## Sn5Pt2 [R-3m]
r2SCAN+SOC results
computed energy band gap: 0.00 eV

## Sc2HfP2 [P4/mbm], (100) surface, 13.8 Å film
HSE12 results
remark: doubtful: it includes the strain energy of another functional's geometry
surface energy per unit area: 1.95 J/m^2

## MnCs3H5 [I4/mcm], neutral interstitial lithium atom (Li_i), 36 atoms per supercell
HSE06 results
computed widest band gap in the vicinity of the Fermi level: 2.554 eV
computed ε(lowest unoccupied) − ε(highest occupied): 0.414 eV
net spin magnetisation per cell: 19 μ_B
maximum atom-resolved spin moment: 3.767 μ_B

## AlPd2Pt [I4/mcm], (101) surface plane, 11.1 Å thin film
PBEsol results
surface energy per unit area: 1.77 J/m^2

## Zn3ScMg [Cmcm], (001) surface plane, 6.5 Å thin film
r2SCAN+rVV10 results
electron work function: 4.29 eV

## Ga8P5As3 [P3m1], germanium-for-gallium substitution (Ge_Ga) (site 2 of 8), site fraction 1/24
PET-OMat-S+D3(BJ) (machine-learned potential) results
substitution energy: 1.17 eV

## GaNbHf2 [P4/mmm], (110) surface plane, 9.7 Å thin film
r2SCAN results
avg. NN distance r_NN: 2.865 Å
slab thickness d between the centres of the outermost atoms: 7.588 Å
minimum atomic pair distance r_min: 2.838 Å

## zinc tungstate [P21/c], (010) surface plane, 9.3 Å thin film
HISS results
computed direct gap E_g,dir: 5.359 eV

## PdPt5Te12 [C2/m]
r2SCAN results
DOS within ~0.4 eV of E_F: 0.339 states/eV per atom

## SrYAgSe3 [P21/m], (100) surface, 8.0 Å film
WC results
computed energy band gap: 1.27 eV

## GaCo3Mg2 [P63/mmc]
HSE06 results
computed energy band gap: 0.00 eV

## Ga4In2Te5Se [Cm]
rVV10 results
hole conductivity effective mass (directional harmonic mean): 0.148 m₀
G_VRH: 13.65 GPa
Young's modulus E in the Hill approximation: 34.48 GPa
Poisson's ratio (Hill): 0.263

## VMnKF6 [P312]
WC results
remark: doubtful: it includes the strain energy of another functional's geometry
formation energy: -2.79 eV atom⁻¹

## IrNb [Pmma], titanium-for-niobium substitution (Ti_Nb) (site 2 of 2), site fraction 1/12
r2SCAN results
DOS within ~0.4 eV of E_F: 0.817 states/eV per atom

## fluorite-type PtSn2 [Fm-3m], Mo substituting for Sn, 1 in 16
BEEF-vdW results
DOS within ~0.4 eV of E_F: 0.423 states/eV per atom
spin polarization around the Fermi energy: 8.12 %
net spin magnetisation per cell: 1.43 μ_B
maximum atom-resolved spin moment: 1.167 μ_B

## A15 Nb3Te, nitrogen-for-tellurium substitution (N_Te), site fraction 1/8
r2SCAN+SOC results
DOS within ~0.4 eV of E_F: 0.515 states/eV per atom

## hafnium germanate [P4/nbm], yttrium-for-hafnium substitution (Y_Hf), site fraction 1/8
r2SCAN results
lattice parameter a: 5.142 Å
c lattice constant: 4.700 Å
average of the 8 shortest interatomic distances from the doping site: 2.325 Å
relative change in volume per atom: 1.667 %

## Al4NiPtIr2 [P4mm], (110) surface plane, 8.3 Å thin film
HSE06 results
remark: doubtful
DOS within ~0.2 eV of E_F: 0.281 states/eV per atom

## PdFr2Br6 [Fm-3m], neutral francium-site vacancy (V_Fr), 36 atoms per supercell
r2SCAN results
remark: doubtful
net spin magnetisation per cell: 1 μ_B

## Zr6MoAg [C2/m]
HSE06 results
DOS within ~0.4 eV of E_F: 0.838 states/eV per atom

## TiSn2O4 [P42/mbc], iridium-for-tin substitution (Ir_Sn), site fraction 1/8
LDA results
net spin magnetisation per cell: 1 μ_B
maximum atom-resolved spin moment: 0.639 μ_B

## WIr2Co [Amm2], neutral W-on-Ir antisite (site 3 of 3), 32-atom cell
r2SCAN results
remark: doubtful
net spin magnetisation per cell: 9.53 μ_B

## In2Al4N3P3 [P3m1]
HSE06 results
computed ε(lowest unoccupied) − ε(highest occupied): 0.199 eV

## Hf2Ge [I4/mcm], (101) surface plane, 8.2 Å thin film
LDA results
DOS within ~0.2 eV of E_F: 0.737 states/eV per atom